zinc telluride [F-43m], Si incorporated on the Te sublattice (SiTe), in the q = -2 charge state / DFT-r2SCAN / isotropic on-site force constant of Si: 11.8 eV/Å²
cubic zinc-blende Al0.75Sc0.25N with 8.33% of the cations substituted by Zn and 8.33% by Hf, zero stress, one Al28Sc12Hf4Zn4N48 special quasirandom structure (SQS) / r2SCAN+rVV10 / mean Bader charge on Al atoms: 2.48 e / mean Bader charge on Sc atoms: 1.87 e / mean Bader charge on Zn atoms: 1.05 e / mean Bader charge on Hf atoms: 2.28 e / mean Bader charge on N atoms: -2.19 e
CoAl [Pm-3m], in uniaxial strain normal to (100), lateral lattice held / DFT-r2SCAN (remark: run without spin, though a magnetic state lies lower at the highest stress) / volume strain ε_V in tension at ε = 1.2%: 1.2 % / volume strain ε_V in tension at ε = 3%: 3.0 % / volume strain ε_V in tension at ε = 6%: 6.0 % / volume strain ε_V in tension at ε = 9%: 9.0 % / volume strain ε_V in tension at ε = 12%: 12.0 % / volume strain ε_V in tension at ε = 15%: 15.0 %
hydroxylated anatase TiO2(001), with 4.7 terminal OH per nm², N atom (in C4H13N2OTi; bonded to 2 C and Ti; one of 2 alike) of the adsorbed product of the step O-Ti(NMe2)3* + OH → O-Ti(NMe2)2(OH)* + NMe2 (earlier: Ti(NMe2)4 binds at O-H and loses NMe2 as HNMe2), coverage 0.78 per nm² / r2SCAN ΔSCF on r2SCAN+rVV10 geometries (remark: not checked against measurements; the real surface's full reconstruction is left out; the product may have lower forms) / N 1s XPS chemical shift vs. N bonded to 2 C and Ti in gas-phase Ti[N(CH3)2]4: 0.02 eV / initial-state part of the N 1s shift (relative to N bonded to 2 C and Ti in gaseous Ti(NMe2)4): 0.95 eV / final-state (screening) part of the N 1s shift (relative to N bonded to 2 C and Ti in gaseous Ti(NMe2)4): -0.93 eV
a CuInP2S6-type monolayer of CuSbP2S6, in a form with no polar shift, on the polar form's lattice / r2SCAN+rVV10 (remark: not checked against measurements) / energy measured from the polar state: 248.19 meV per 10-atom cell
amorphous In-Ga-Zn oxide (In:Ga:Zn = 5:1:6), O atom (bonded to 3 In; 2.92 Å from the defect) at an O vacancy (charge +2; the missing O was bonded to 3 In and 1 Ga; nearest metals In at 2.4 Å, In at 2.5 Å, Ga at 2.6 Å, In at 2.8 Å and Zn at 3.4 Å) / LAK on r2SCAN geometries (remark: such values missed their lab check; a learned potential made the glass) / ¹⁷O QCC (C_Q): 5.59 MHz
additional boron atom in the amorphous W36Si14N50 matrix, seeded in the largest open-volume sites and relaxed, site-averaged / DFT-r2SCAN (remark: not checked against measurements; a learned potential made the glass; the glass settled further at some sites) / solution energy with respect to elemental bulk B: -0.64 eV
one Ti atom on free-standing pristine monolayer 1H-MoTe2 / HSE06+rVV10 on r2SCAN+rVV10 geometries (remark: the same calculation in r2SCAN+rVV10 missed its lab check; at its deepest site the atom has taken the place of one Mo, which it pushed off) / depth of the deepest binding site below the free-atom energy (positive if bound): 4.58 eV
polar orthorhombic (Pca21) ZrO2 with C on 3.12% of the anion sites and compensating vacancies on 3.12% of the O sites, stress-free, Zr32C2O60 cell, uniform polarization reversal with the polar and spacer layers swapping roles / DFT-PBEsol (remark: not checked against measurements) / polarization reversal barrier: 46.3 meV per formula unit / relative energy of the reversed state (initial state = 0, dopants not redistributed): 44.6 meV per formula unit / half of the polarisation reversal 2P_s along the c-axis: 46.2 μC/cm2
BPSG with an atomic ratio B:P:Si = 3:2:14 (modeled as Si28B6P4O75), reaction P-O + HCl → P-Cl + H-O of one molecule with one P-O bond, for cleavage of one typical 1.57 Å bond between the P under attack (bound to 4 O) and the departing O (bound to 1 P and 1 Si, bond angle 123°) / r2SCAN+rVV10 (remark: the glass is a bond-switching model) / ZPE correction to the energy of the reactant complex (relative to the isolated molecule and pristine glass): 0.05 eV / transition-state ΔZPE with respect to the free molecule and the bare glass: 0.05 eV / zero-point energy correction to the reaction energy (relative to the free gas and the empty glass): 0.13 eV
amorphous InGaZnO_x (In/Ga/Zn molar ratio 1/4/1), O atom (bonded to 3 Ga at 1.90 to 1.94 Å), quenched sample no. 7, free of defects / r2SCAN with semicore states (remark: such values missed their lab check; a learned potential made the glass) / ¹⁷O QCC (C_Q): 5.58 MHz
5-layer stack of H-MoTe2 in AbA CaC AbA BcB CaC stacking, stacking listed bottom to top, anions in uppercase / r2SCAN+rVV10 (remark: not checked against measurements) / CBM energy at 0.60 of the distance from Γ to K, referenced to the top-surface vacuum level: -4.098 eV / layer 1 character of the conduction-band minimum (bottom layer = 1): 14 % / layer 2 character of the conduction-band minimum (bottom layer = 1): 44 % / layer 3 character of the conduction-band minimum (bottom layer = 1): 30 % / layer 4 character of the conduction-band minimum (bottom layer = 1): 10 % / layer 5 character of the conduction-band minimum (bottom layer = 1): 2 %
the reaction CH3CCHCCH* → CH2CCHCCH* + H* on Al-terminated NiAl(100) / r2SCAN+rVV10//rev-vdW-DF2 (remark: the same calculation in rev-vdW-DF2 missed its lab check) / barrier height from the adsorbed reactant to the transition state: 0.88 eV
amorphous InGaZnO_x (In/Ga/Zn molar ratio 2/1/3), O atom (bonded to 1 In, 1 Ga and 1 Zn; 3.94 Å from the defect) at an O vacancy holding two H (charge 0; as two H on metals; the missing O was bonded to 2 In and 2 Zn; nearest metals In at 2.2 Å, In at 2.2 Å, Zn at 2.4 Å, Zn at 3.1 Å and Zn at 3.1 Å) / HSE06 on r2SCAN geometries (remark: such values missed their lab check; a learned potential made the glass) / ¹⁷O QCC (C_Q): 5.14 MHz
hydroxylated β-Ga2O3(010) (5.8 terminal OH/nm², 5.8 bridging OH/nm²), surface Ga atom (bonded to 5 O, and to O of the adsorbate; 1.8 Å below the adsorbate-free surface's top heavy atom) beside reacted acetylacetone (enol) (split into C5H7O2 (on Ga) and H (on O)), at a coverage of 0.73/nm² / HSE06 ΔSCF on r2SCAN+rVV10 geometries (remark: its lab check passed, but had no case like this; its calibration, in a metal, may not carry over; other products may be lower) / Ga 2p3/2 binding energy (referenced to the vacuum level of the adsorbate-free surface, calibrated to one measured line): 1122.53 eV
alpha-quartz SiO2 [P3221], Sn on Si's site next to a vacancy of O, in its lowest form at each charge / DFT-r2SCAN (remark: not checked against measurements) / relaxation volume at charge -1, Fermi level at the top of the valence band: 11.6 Å3 / trace of the relaxation volume tensor for q = -1, E_F at the CBM: -3.3 Å3